Computed values

Within HISS, N on O's site next to interstitial H in α-quartz SiO2 [P3221] (net spin 1 μB at charge -1 and 0 μB at charge -2, in a metastable form at charge -2) (remark: one charge is never the lowest (negative U); the pair isn't bound at some charges; from an extrapolated curve; such values missed their lab check) is found to have an E(q = -2, Req of q = -1) − E(q = -2, Req of q = -2) of 4.32 eV. An antimony atom occupying a nitrogen lattice site in wurtzite AlN [P6₃mc, no. 186] (net magnetization 1 μB (q = +5), 0 μB (q = +4), metastable geometry for q = +4) was studied in DFT-r2SCAN (remark: one charge is never the lowest (negative U); the spin is unsure; an unsure charge correction; such values missed their lab check), where its E(q = +5, Req of q = +4) − E(q = +5, Req of q = +5) equals 1.16 eV and its E(q = +4, Req of q = +5) − E(q = +4, Req of q = +4) equals 1.14 eV. Interstitial O in monoclinic ZrO2 [P21/c] (net spin 1 μB at charge +1 and 0 μB at charge 0) was studied in DD-r2SCAN (remark: one charge is never the lowest (negative U); such values missed their lab check), where its E(q = 0, Req of q = +1) − E(q = 0, Req of q = 0) equals 1.83 eV. Within DFT-r2SCAN, a pair made of a vacant silicon site and an aluminum atom occupying a silicon lattice site in 4H-CSi [P6₃mc, no. 186] (Si_h–Si_k site pair, M(q = -1) = 2 μ_B, M(q = -2) = 3 μ_B) (remark: the same atoms are lower as another defect; the spin is unsure; may be a broken-symmetry spin state; the pair isn't bound at some charges; such values missed their lab check) is found to have an E(q = -1, Req of q = -2) − E(q = -1, Req of q = -1) of 0.21 eV, a Huang–Rhys factor for lattice relaxation after the charge-state change -2 → -1, evaluated in charge state -1 of 3.0, an effective phonon energy ħΩ in charge state -1, along the -1/-2 configuration coordinate of 55 meV, an E(q = -2, Req of q = -1) − E(q = -2, Req of q = -2) of 0.22 eV, a Huang–Rhys factor for lattice relaxation after the charge-state change -1 → -2, evaluated in charge state -2 of 3.0 and an effective phonon energy ħΩ in charge state -2, along the -1/-2 configuration coordinate of 56 meV. A pair made of a tantalum atom occupying a hafnium lattice site and a barium atom occupying a hafnium lattice site in monoclinic HfO₂ (net magnetization 0 μB (q = -1), 1 μB (q = -2)) was studied in DD-r2SCAN (remark: such values missed their lab check), where its E(q = -1, Req of q = -2) − E(q = -1, Req of q = -1) equals 1.01 eV, its Huang–Rhys factor for lattice relaxation after the charge-state change -2 → -1, evaluated in charge state -1 equals 28, its effective phonon energy ħΩ in charge state -1, along the -1/-2 configuration coordinate equals 30 meV, its E(q = -2, Req of q = -1) − E(q = -2, Req of q = -2) equals 0.98 eV, its Huang–Rhys factor for lattice relaxation after the charge-state change -1 → -2, evaluated in charge state -2 equals 27 and its effective phonon energy ħΩ in charge state -2, along the -1/-2 configuration coordinate equals 29 meV. Within DFT-r2SCAN, a pair made of the hydrogen interstitial and a scandium atom occupying a hafnium lattice site in HfO₄Zr [Pc, no. 7] (net magnetization 0 μB (q = 0), 1 μB (q = -1)) (remark: one charge is never the lowest (negative U); one charge would lose its carrier to a band; from an extrapolated curve; such values missed their lab check) is found to have an E(q = -1, Req of q = 0) − E(q = -1, Req of q = -1) of 0.86 eV and a Huang–Rhys factor for lattice relaxation after the charge-state change 0 → -1, evaluated in charge state -1 of 19. Within DD-r2SCAN, a fluorine atom occupying an oxygen lattice site in θ-Al₂O₃ [C2/m, no. 12] (O sublattice position coordinated by 3 Al atoms, mean separation 1.79 Å, total spin magnetization 0 μB (charge state +1), 1 μB (charge state 0), metastable state of the +1 defect) (remark: one charge is never the lowest (negative U); from an extrapolated curve; such values missed their lab check) is found to have an E(q = 0, Req of q = +1) − E(q = 0, Req of q = 0) of 2.91 eV and a Huang–Rhys factor for lattice relaxation after the charge-state change +1 → 0, evaluated in charge state 0 of 48.